Calculated properties

crystal  space group  case  functional  remark  result
Yb4ZrN4  R-3m, rhombohedral  (0001) surface  DFT-r2SCAN  -  surface formation energy 0.74 J/m2
MoCrAl4  F222, orthorhombic  nonmagnetic calculation  DFT-r2SCAN  -  atomic volume 14.5 Å3/atom
Li2Ca6Mg3ZrS12  Cm, monoclinic  -  r2SCAN+rVV10  -  crystallographic density D_x 2.75 g/cc; energy above the convex hull of competing phases 36 meV per atom; cohesive energy E_c 4.77 eV atom⁻¹
Cd3TeO6  R-3, rhombohedral  -  DFT-r2SCAN  -  formation energy per atom -1.31 eV atom⁻¹
BiMgTeI3  P3m1, trigonal  H(i) center  r2SCAN+rVV10, against HSE06's band edges  -  donor transition level below the conduction band minimum 0.95 eV; defect acceptor level above the valence band edge 1.23 eV; distance of the deepest charge transition level from the closer band edge 0.95 eV; formation energy of H_i⁺ at the VBM 0.93 eV
ZrGe8Si3Se24  C2  (100) surface  the study of adsorption in HSE06 (starting from r2SCAN+rVV10's structures)  -  energy of adsorption of CO from the Heyd–Scuseria–Ernzerhof (HSE06) functional -0.07 eV
ordered Ni3Cd0.5Zn0.5B2  C2/m, monoclinic  -  DFT-r2SCAN  -  net magnetization 0.00 μB per atom
AlGeSe  R-3m, rhombohedral  (0001) surface  r2SCAN+rVV10  -  ionisation energy 4.55 eV
MnGeSb2  I-42d  -  HSE06+D3  the magnetic order is undecided  net magnetization 0.00 μB per atom
CdTe  -  -  a fit to the RPA's screening (on r2SCAN's bands)  -  range-separation parameter 1.13 Å⁻¹
NaCaAlTeO6  P312, trigonal  -  r2SCAN+rVV10  -  modulus of rigidity 79 GPa; elastic modulus (E) 198 GPa
LiCa2Rh2  Immm, orthorhombic  -  DFT-r2SCAN  -  formation energy per atom -0.33 eV atom⁻¹